Calculated properties

1. Ba<sub>4</sub>ZrTiSn<sub>2</sub>O<sub>12</sub> (space group I4/mmm, no. 139), (100) biaxial strain, ε = -1%: rigid-ion Morse (force field) strain energy E<sub>s</sub> 2.856 meV/atom, mean biaxial stress (tension positive) -3.344 GPa
2. Hf<sub>2</sub>SnGeO<sub>8</sub> (space group Immm, no. 71), (100) biaxial strain, ε = +1%: PBEsol strain energy E<sub>s</sub> 2.577 meV/atom, mean biaxial stress (tension positive) 3.470 GPa